Simulation summary

| crystal | symmetry | method | result | expt. |
|---|---|---|---|---|
| orthorhombic Y-Ga-Al compound Y$_{2}$Ga$_{4}$Al$_{3}$ | Cmce, no. 64 | r2SCAN | interband ε2 (0.5 eV) 110; interband ε2 (0.75 eV) 64; interband ε2 (1 eV) 45; interband ε2 (1.25 eV) 44; interband ε2 (1.5 eV) 40; interband ε2 (2 eV) 31 | - |
| triclinic C$_{10}$H$_{15}$ClN$_{4}$O$_{2}$S | P$\bar{1}$, no. 2 | r2SCAN+rVV10 | shear modulus 4.1 GPa; Young's modulus 11.3 GPa; Poisson ratio 0.36; density 1.53 g/cm³; hydrostatic bulk modulus 12.5 GPa; universal anisotropy index 5.0 | - |
| orthorhombic nickel sulfate (NiSO$_{4}$) | Cmcm, no. 63 | r2SCAN+U | gap slope with pressure 28.8 meV/GPa; calculated gap slope with log volume -2.52 eV; calculated least direct gap slope with log volume -2.30 eV; log moment slope with log volume 0.00; hydrostatic bulk modulus 87.6 GPa | - |
| tetragonal Ca-Ga-Al compound Ca$_{2}$Ga$_{5}$Al$_{3}$ | P$\bar{4}$m2, no. 115 | r2SCAN | absorption of a small sphere in water (400 to 700 nm) 8.5 μm²/μm³; absorption of a small sphere in water (700 to 1350 nm) 4.3 μm²/μm³ | - |
| body-centered cubic lead | - | r2SCAN | absorption of a small sphere in water (400 to 700 nm) 11 μm²/μm³; absorption of a small sphere in water (700 to 1350 nm) 1.8 μm²/μm³ | - |
| tetragonal CoRhPd$_{2}$As$_{2}$ (cobalt rhodium palladium arsenide) | P$\bar{4}$m2, no. 115 | r2SCAN | colour CIELAB (L*) 77; colour CIELAB (a*) 1; colour CIELAB (b*) 6; colour CIELAB (C*) 6 | - |
| monoclinic Rb$_{8}$At$_{3}$Br$_{4}$ | C2/m, no. 12 | r2SCAN+rVV10 | mean Bader basin volume (Rb) 33.5 Å³; mean Bader basin volume (At) 68.7 Å³; mean Bader basin volume (Br) 53.7 Å³ | - |
| In2Se3 | I41/amd | r2SCAN+rVV10 shifted to the HSE06 gap | refractive index at long wavelengths 2.82; electronic permittivity 7.95; refractive index at 589 nm 3.17; birefringence at long wavelengths 0.024; birefringence at 589 nm 0.005; onset of direct absorption at 1 per μm 1.59 eV | In2Se3 (phase not stated): electronic permittivity 9.53 |
| Ti2BC | Cmcm | r2SCAN | resistivity times mean free path along worst axis 19.7 ×10⁻¹⁶ Ω m² | - |
| tetragonal BaTiO3 | P4mm | r2SCAN | r2SCAN gap without the coupling 2.23 eV | band gap 3.3 eV (perovskite, approximate) |
| triclinic Ca$_{4}$P$_{6}$O$_{19}$ | P$\bar{1}$, no. 2 | r2SCAN | electrons per atom (filled shells, P 3p) 1.1; band centre from the valence band top (filled shells, P 3p) -5.49 eV; electrons per atom (filled shells, O 2p) 5.1; band centre from the valence band top (filled shells, O 2p) -2.75 eV | - |
| Ca4AsNSe | I4mm, #107 | r2SCAN | quadrupole coupling size (N) 1.01 MHz; highest NQR line (N) 0.754 MHz; field gradient Vzz (Se) -5.71 ×10²¹ V/m²; field gradient's asymmetry (Se) 0.00 | - |
| MgAl2O4 | Cmcm | r2SCAN shifted to the HSE06 gap | refractive index at long wavelengths 1.72; electronic permittivity 2.94; refractive index at 589 nm 1.73; birefringence at long wavelengths 0.020; birefringence at 589 nm 0.021; Abbe number 87 | MgAl2O4 (Fd-3m): electronic permittivity 2.95 (square of refractive index, labelled sodium D line); MgAl2O4 (spinel, Fd-3m): refractive index 1.72 (visible light) |
| NaTlCoCl4 | P21/m | r2SCAN+U+rVV10 | formation energy -1.35 eV per atom | - |
| monoclinic AgMn$_{4}$O$_{8}$ (silver manganese oxide) | C2/m, no. 12 | r2SCAN+U | plasma frequency 1.49 eV; rms Fermi velocity 2.38 ×10⁵ m/s; resistivity times mean free path 54.1 ×10⁻¹⁶ Ω m²; lowest plasma frequency 0.98 eV; highest plasma frequency 2.17 eV; resistivity times mean free path along best axis 27.6 ×10⁻¹⁶ Ω m² | - |
| trigonal LaMgRh$_{2}$Si$_{2}$ (lanthanum magnesium rhodium silicide) | P$\bar{3}$m1, no. 164 | r2SCAN | mean Bader basin volume (La) 22.9 Å³; mean Bader basin volume (Mg) 5.0 Å³; mean Bader basin volume (Rh) 22.1 Å³; mean Bader basin volume (Si) 18.4 Å³ | - |
| monoclinic Pb$_{2}$NpTeO$_{8}$ | P2$_{1}$/c, no. 14 | r2SCAN | electrons per atom (filled shells, Np 5f) 3.6; band centre from the valence band top (filled shells, Np 5f) -1.72 eV; electrons per atom (filled shells, Te 5s) 0.7; band centre from the valence band top (filled shells, Te 5s) -9.60 eV; electrons per atom (filled shells, Te 5p) 1.2; band centre from the valence band top (filled shells, Te 5p) -5.56 eV | - |
| monoclinic Cu$_{3}$O$_{2}$(AsF$_{6}$) | C2/m, no. 12 | r2SCAN+U+rVV10 | calculated band gap 0.00 eV | - |
| tetragonal Zr-Ti-V compound ZrTiV$_{4}$ | I$\bar{4}$m2, no. 119 | r2SCAN | permittivity at 633 nm (ε1) 1.1; permittivity at 633 nm (ε2) 34 | - |
| orthorhombic Mg$_{2}$OSe | Pmmn, no. 59 | r2SCAN | shear modulus 55.4 GPa; Young's modulus 138 GPa; Poisson ratio 0.25; density 3.95 g/cm³; hydrostatic bulk modulus 88.7 GPa; universal anisotropy index 0.65 | - |
| alpha-ZrSi | Pnma | r2SCAN | bulk modulus 149 GPa | - |
| triclinic C$_{12}$H$_{14}$N$_{2}$O$_{4}$SZn | P$\bar{1}$, no. 2 | r2SCAN+rVV10 | electrons per atom (filled shells, N 2p) 3.5; band centre from the valence band top (filled shells, N 2p) -4.83 eV; electrons per atom (filled shells, H 1s) 0.6; band centre from the valence band top (filled shells, H 1s) -5.80 eV; electrons per atom (filled shells, Zn 3d) 9.9; band centre from the valence band top (filled shells, Zn 3d) -4.90 eV | - |
| VSBr | P21/m | r2SCAN+rVV10 | hole mass (along c) 1.5 m_e; hole mass (along b) 2.0 m_e; hole mass (normal to the bc plane) 7.1 m_e | - |
| orthorhombic Ag$_{2}$AsSe$_{2}$S | Cmc2$_{1}$, no. 36 | r2SCAN+rVV10 | unscreened plasma energy of free electrons 1.98 eV; least unscreened plasma energy over polarisations 0.91 eV; lowest plasmon 1.69 eV; width of clear window above plasmon 0.00 eV; sunlight absorbed by an opaque piece 71 %; daylight through a 10 nm film 72 % | - |